| compound | symmetry | method | result | expt. |
|---|---|---|---|---|
| Ba₂ZnBiP | P2₁/m | HSE06 | computed min. direct gap 0.82 eV; computed band gap in the presence of spin-orbit coupling 0.62 eV; computed minimum vertical band gap in the presence of SOC 0.66 eV | - |
| CsCN₅ | P2₁/c | HSE06 | computed min. direct gap 3.59 eV; computed band gap in the presence of spin-orbit coupling 3.56 eV | - |
| C12H18Br2N2O2 | P-1 | HSE06 | computed min. direct gap 2.69 eV; computed band gap in the presence of spin-orbit coupling 2.59 eV | - |
| CaAgF₃ | Pnma | HSE06 | computed min. direct gap 4.32 eV; computed band gap in the presence of spin-orbit coupling 4.14 eV | - |
| Mg₃Ta₆O₁₁ | P3̄m1 | HSE06 | computed min. direct gap 1.72 eV; computed band gap in the presence of spin-orbit coupling 1.17 eV; computed minimum vertical band gap in the presence of SOC 1.67 eV | - |
| PuO₂(IO₃)₂ | P2₁/c | HSE06 | computed min. direct gap 3.15 eV | - |
| Tutton salt Rb₂Co(SeO₄)₂·6H₂O | - | HSE06 | computed min. direct gap 4.67 eV | - |
| GaF₃ | Im3̄ | r²SCAN | computed min. direct gap 6.12 eV | GaF3 (R-3c): band gap = 9.8 eV |